1. P21/c Hf0.5Zr0.5O2 co-doped with 12.5% Al and 6.25% Ce on the cation sublattice, charge-compensated by vacancies on 3.12% of O sites, stress-free, Hf13Zr13Al4Ce2O62 SQS supercell, one configuration: HSE06 hybrid DFT (remark: not checked against measurements) orientationally averaged ε_∞ 4.30
2. gaseous Pt(CO)3(NH3)⁻, doublet, in loosely held pieces, anion of: amminetricarbonylplatinum: ωB97X-D3(BJ) energy of zero-point vibrations 1.594 eV
3. bond scission in adsorbed C2H2 to give 2 CH* on the Si/Ti-terminated surface of Ti5Si3(0001): rev-vdW-DF2 (remark: not checked against measurements; the program warned about an electronic state) reaction energy E_rxn, non-interacting separate adsorbates 0.47 eV
4. free pair of neutral hydrogen and rhodium atoms, lowest-energy electronic solution found, vs. two non-interacting atoms: scalar-relativistic r²SCAN (remark: not checked against measurements) interaction energy at a separation of 0.05 Å 8504.8 eV, interaction energy at a separation of 0.07 Å 5316.5 eV, interaction energy at a separation of 0.1 Å 3101.0 eV, interaction energy at a separation of 0.125 Å 2144.7 eV, interaction energy at a separation of 0.15 Å 1555.1 eV, interaction energy at a separation of 0.2 Å 910.9 eV
5. amorphous indium gallium zinc oxide with an atomic ratio of In:Ga:Zn = 3:1:2, In atom (bonded to 5 O; to 6 O without the defect; 3.42 Å from the defect) at an O vacancy holding two H (charge 0; as two H on metals; the missing O was bonded to 1 In, 1 Ga and 2 Zn; nearest metals Zn at 1.9 Å, Ga at 1.9 Å, Zn at 2.2 Å, In at 2.8 Å and Ga at 3.4 Å): LAK on r²SCAN geometries (remark: such values missed their lab check, which had only other elements; a learned potential made the glass) ¹¹⁵In NMR quadrupolar coupling parameter C_Q 216 MHz
6. OH-terminated amorphous Al2O3 (7.2 OH nm⁻²), reaction O-H* + WF6 → O-WF5* + HF at a full inhibitor layer of aniline (bound by aniline + OH* → C6H6N* + H2O; 4.5 per nm²), less one molecule per cell,, 1.11 nm² supercell: HSE06-D3(BJ)//r²SCAN+rVV10 (remark: not checked against measurements; one patch of a glass that a learned potential made; other bonds change too; the slab has a lower form) overall reaction energy, separated reactants to separated products 0.13 eV
7. cubic magnesium monoxide (space group Fm-3m, #225), B replacing Mg (BMg): DD-RSH-CAM (remark: this method missed its lab check) maximum stable charge state 1 e, lowest stable net charge -1 e
8. hydrogen-terminated Si(110) surface, reaction H(g) + H* → H2(g) (abstraction by a radical) at a surface Si atom, 1.25 nm² surface cell: HSE06-D3(BJ)//r²SCAN+rVV10 (remark: not checked against measurements) reaction energy ΔE, separated reactants → separated products -1.09 eV, E_rxn with the gaseous product still adsorbed, relative to the separated reactants -1.15 eV, energy required to desorb the gaseous product 0.06 eV
9. bare TiN(100), reaction Ru(tmm)(CO)3 → Ru(tmm)(CO)2* + CO* (Ru(tmm)(CO)3 = tricarbonyl(trimethylenemethane)ruthenium) at a full inhibitor layer of butanal (bound by butanal → C4H7O* + ½ H2; 5.6 per nm²), 1.78 nm² cell, gas at 10 Pa: transition-state theory on optB88-vdW//r²SCAN+rVV10 (remark: not checked against measurements; a higher saddle may lie on the way; from a constrained structure, not a true saddle; the inhibitors move aside, over an unknown barrier; with estimated vibrations) common logarithm of the rate coefficient for the reverse process (per second) at 250 °C 0.6
10. an O vacancy holding two H in amorphous In-Ga-Zn oxide (In:Ga:Zn = 1:2:1), mean over sites: HSE06 hybrid DFT (remark: a learned potential made the glass; not checked against measurements; the RPA puts such levels lower in energy) trap depth E_c − E_t (+2/0) -0.53 eV, CTL (+2/0) depth from the CBM, including any downhill hop at each charge -0.41 eV
11. hydroxylated monoclinic HfO2(-111) surface (2.3 terminal OH/nm², 2.3 bridging OH/nm²), Hf atom (in C3H8HfN; bonded to N, and to 3 O of the surface) of the adsorbed product of the step O-H* + (O)2Hf(NEtMe)2* → (O)3Hf(NEtMe)* + HNEtMe (earlier: Hf(NEtMe)4 binds at O-H and loses NEtMe as HNEtMe, then the grafted group loses NEtMe as HNEtMe to another O-H), coverage 0.76 × 10¹⁴ cm⁻²: r²SCAN ΔSCF on r²SCAN+rVV10 geometries (remark: its lab check passed, but had no case like this; the product may have lower forms; less sure for a transition metal in a compound) XPS chemical shift of Hf 4f7/2 from the substrate component -0.46 eV, initial-state component of the Hf 4f7/2 binding energy shift with respect to the substrate line -0.67 eV, final-state contribution to the Hf 4f7/2 core-level shift relative to the substrate peak 0.21 eV
12. monoclinic hafnium zirconate (space group Pc, #7), Al replacing Zr (AlZr), polar orthorhombic phase, Hf and Zr in alternate (001) planes, charge +1, spin 1, about C1 symmetry, nucleus: O with 1 Al at 1.93 Å, 2 Hf at 2.13 to 2.42 Å and 1 Zr at 2.32 Å, 2.7 Å from the atom with the most spin: DD-PBE0 on HSE06 geometries (remark: a lower, rearranged state exists) isotropic hyperfine parameter a for ¹⁷O -2.06 MHz, A_dip(¹⁷O) (A∥ = A_iso + 2A_dip) -3.70 MHz, net spin within the atom's Voronoi cell 0.042 electrons
13. wurtzite AlN with 8.33% Zn and 8.33% Ge on the cation sublattice, zero pressure, one Al40Zn4Ge4N48 SQS, single-domain state: r²SCAN+rVV10 (remark: not checked against measurements) stress-form piezoelectric constant (e33) 1.37 C/m2, stress-form piezoelectric constant (e31) -0.56 C/m2, stress-form piezoelectric constant (e15) -0.32 C/m2, piezoelectric stress constant e31,f of a clamped thin film -0.94 C/m2
14. initially bare NiSi(010), in the setting Pnma, whose b is the shortest axis, after adsorbing 3.5 Br per nm², 1.13 nm² cell: r²SCAN+rVV10 (remark: a rebuilt layer, which a real surface needn't reach; from a provisional projection; the starting surface has a lower form) pre-modification mean ICOHP of the back bonds to Ni that survive, at surface Si that becomes bonded to 1 added Br -1.83 eV, post-modification mean ICOHP of surviving back bonds to Ni at surface Si bonded to 1 added Br -2.00 eV
15. wurtzite GaN with 12.5% Zn and 12.5% Zr on the cation sublattice, stress-free, Ga36Zn6Zr6N48 SQS supercell, one configuration: DFT (PBEsol) (remark: not checked against measurements) thickness-mode electromechanical coupling coefficient kt² 7.3 %
16. hexagonal aluminium nitride (space group P63mc, #186), wurtzite, [0001] tension under constant 2 GPa hydrostatic tensile stress, other stress components relaxed, stress and strain relative to the hydrostatic state: r2SCAN meta-GGA length of the most stretched Al–N bond at 12.5% tensile strain 2.111 Å, length of the most stretched Al–N bond at 15% tensile strain 2.194 Å, length of the most stretched Al–N bond at 16.2% tensile strain 2.242 Å, length of the most stretched Al–N bond at 17.5% tensile strain 2.295 Å